| formula | symmetry | system | method | result |
|---|---|---|---|---|
| SbAsTe3 | C2/m | - | AMSET without the carriers' screening of phonons (r²SCAN's bands fitted to HSE06's, with spin-orbit coupling) | n-type Seebeck coefficient S (10¹⁹ cm⁻³, 600 K, AMSET) -330 μV/K; polar optical phonon scattering rate of electrons in the pure crystal at 600 K 71.4 per ps; relative contribution of polar optical phonons to electron scattering in the pure crystal at 600 K 86 %; electron conductivity σ_n at 600 K (10¹⁹ electrons/cm³, AMSET) 146 S/cm |
| CsSnSb | P63mc | temperature: 600, bands: hse06, carriers: electrons, doping: 19 | AMSET without the carriers' screening of phonons (r²SCAN's bands fitted to HSE06's, with spin-orbit coupling) | n-type Seebeck coefficient S (10¹⁹ cm⁻³, 600 K, AMSET) -158 μV/K; AMSET power factor at 600 K and optimal electron doping 24.6 μW/(cm K²); maximum n-type power factor along the best axis at 600 K (AMSET) 34.8 μW/(cm K²); thermoelectric power factor (PF) anisotropy ratio, best/worst axis, with electron doping optimised for the best axis (AMSET, T = 600 K) 6.8; zT_max (n-type, 600 K, assumed κ_lat) 0.33 |
| PbCaSrSe3 | I4mm | temperature: 600, bands: hse06, carriers: electrons, doping: 19 | AMSET without the carriers' screening of phonons (r²SCAN's bands fitted to HSE06's, with spin-orbit coupling) | n-type Seebeck coefficient S (10¹⁹ cm⁻³, 600 K, AMSET) -311 μV/K; AMSET power factor at 600 K and optimal electron doping 8.9 μW/(cm K²); maximum n-type power factor along the best axis at 600 K (AMSET) 13.3 μW/(cm K²); thermoelectric power factor (PF) anisotropy ratio, best/worst axis, with electron doping optimised for the best axis (AMSET, T = 600 K) 793.8; zT_max (n-type, 600 K, assumed κ_lat) 0.43 |
| MgHg3As16 | P-1 | - | AMSET without the carriers' screening of phonons (r²SCAN's bands fitted to HSE06's, with spin-orbit coupling) | n-type Seebeck coefficient S (10¹⁹ cm⁻³, 600 K, AMSET) -388 μV/K; polar optical phonon scattering rate of electrons in the pure crystal at 600 K 71.2 per ps |
| pyrite-type MgTe2 | - | temperature: 600, bands: hse06, carriers: electrons, doping: 19 | AMSET without the carriers' screening of phonons (r²SCAN's bands fitted to HSE06's, with spin-orbit coupling) | n-type Seebeck coefficient S (10¹⁹ cm⁻³, 600 K, AMSET) -394 μV/K |
| Al3InSb4 | P-43m | - | AMSET without the carriers' screening of phonons (r²SCAN's bands fitted to HSE06's, with spin-orbit coupling) | n-type Seebeck coefficient S (10¹⁹ cm⁻³, 600 K, AMSET) -290 μV/K; polar optical phonon scattering rate of electrons in the pure crystal at 600 K 22.1 per ps |
| ScBa6LiTe4S6 | P-3 | temperature: 600, bands: hse06, carriers: electrons, doping: 19 | AMSET without the carriers' screening of phonons (r²SCAN's bands fitted to HSE06's, with spin-orbit coupling) | n-type Seebeck coefficient S (10¹⁹ cm⁻³, 600 K, AMSET) -429 μV/K; AMSET power factor at 600 K and optimal electron doping 34.3 μW/(cm K²); maximum n-type power factor along the best axis at 600 K (AMSET) 103.0 μW/(cm K²); thermoelectric power factor (PF) anisotropy ratio, best/worst axis, with electron doping optimised for the best axis (AMSET, T = 600 K) 1000; zT_max (n-type, 600 K, assumed κ_lat) 1.28 |
| SnSr2 | Pnma | temperature: 600, bands: hse06, carriers: electrons, doping: 19 | AMSET without the carriers' screening of phonons (r²SCAN's bands fitted to HSE06's, with spin-orbit coupling) | n-type Seebeck coefficient S (10¹⁹ cm⁻³, 600 K, AMSET) -279 μV/K |